Relaxed structures from a DFT study of the reaction SiH(CH3)3* → SiH(CH3)2* + CH3* on Ru(0001) precovered with 11.8 F per nm²

They can include metastable forms and reference structures, such as a clean host or a free molecule. Learned potentials proposed many of the starting structures, and made any amorphous part.

A slab (F12Ru64), relaxed in rev-vdW-DF2 with the first 32 atoms held:
76
Lattice="10.8425 0 0 -5.4212 9.3898 0 0 0 25" pbc="T T F"
Ru 0 1.565 6
Ru 2.711 1.565 6
Ru 5.421 1.565 6
Ru 8.132 1.565 6
Ru -1.355 3.912 6
Ru 1.355 3.912 6
Ru 4.066 3.912 6
Ru 6.777 3.912 6
Ru -2.711 6.26 6
Ru 0 6.26 6
Ru 2.711 6.26 6
Ru 5.421 6.26 6
Ru -4.066 8.607 6
Ru -1.355 8.607 6
Ru 1.355 8.607 6
Ru 4.066 8.607 6
Ru 1.355 0.783 8.138
Ru 4.066 0.783 8.138
Ru 6.777 0.783 8.138
Ru 9.487 0.783 8.138
Ru 0 3.13 8.138
Ru 2.711 3.13 8.138
Ru 5.421 3.13 8.138
Ru 8.132 3.13 8.138
Ru -1.355 5.477 8.138
Ru 1.355 5.477 8.138
Ru 4.066 5.477 8.138
Ru 6.777 5.477 8.138
Ru -2.711 7.825 8.138
Ru 0 7.825 8.138
Ru 2.711 7.825 8.138
Ru 5.421 7.825 8.138
Ru 0.006 1.562 10.304
Ru 2.711 1.559 10.268
Ru 5.427 1.561 10.303
Ru 8.132 1.559 10.268
Ru -1.349 3.916 10.269
Ru 1.352 3.915 10.27
Ru 4.072 3.916 10.268
Ru 6.773 3.915 10.27
Ru -2.705 6.257 10.297
Ru 0.001 6.252 10.271
Ru 2.716 6.257 10.297
Ru 5.422 6.252 10.27
Ru -4.06 8.611 10.269
Ru -1.359 8.609 10.27
Ru 1.362 8.611 10.27
Ru 4.062 8.609 10.271
Ru 4.036 0.774 12.322
Ru 9.456 0.775 12.324
Ru 2.711 3.131 12.319
Ru 8.132 3.132 12.319
Ru -0.007 3.162 12.322
Ru 5.415 3.16 12.319
Ru 1.343 5.474 12.318
Ru 6.763 5.473 12.318
Ru -2.716 7.84 12.321
Ru 0.002 7.822 12.319
Ru 2.706 7.837 12.321
Ru 5.423 7.822 12.319
Ru 1.437 0.738 12.36
Ru 6.856 0.74 12.36
Ru -1.295 5.439 12.357
Ru 4.124 5.441 12.356
F 0.065 1.518 13.831
F 5.483 1.514 13.833
F -0.013 4.692 13.945
F 5.408 4.693 13.944
F -2.643 6.237 13.86
F 2.775 6.235 13.865
F 2.701 0.012 13.954
F 8.125 0.015 13.952
F 2.71 3.125 14.223
F 8.133 3.127 14.223
F 0.007 7.825 14.223
F 5.427 7.826 14.223
